DFT results

The etch step (*N)2(*NH)TiF + HF(g) + H2O(g) → (*N)2TiF2···*NH2 + H2O(g) (HF adding across the Ti-N back bond (to *NH), with H2O as the proton's relay; Ti in place of the reacting Si atom) on (0001) face of beta-Si3N4 carrying 6.0 NH2 and 6.0 NH groups per square nanometer (1.50 nm² surface cell) was studied in r2SCAN+rVV10, where its equilibrium length of the product's new Ti-F bond equals 1.89 Å and its equilibrium length of the product's new N-H bond equals 1.03 Å. The etch step *TiF + HF(g) → *TiF-F + H (on 1 O) (HF splitting its H-F bond; once the site has reacted with 1 HF) on clean anatase TiO2(101) (1.16 nm² surface cell) was studied in r2SCAN+rVV10, where its d_Ti-F (new bond, product) equals 1.92 Å. The etch step *TiF + HF(g) → *TiF-F + H (on 1 O) (HF splitting its H-F bond; once the site has reacted with 1 HF) on SrTiO3(001) (tetragonal phase, TiO2 termination, no adsorbates) (1.21 nm² surface cell) was studied in r2SCAN+rVV10 (remark: a surface atom is also pulled from its site), where its d_Ti-F (new bond, product) equals 1.84 Å.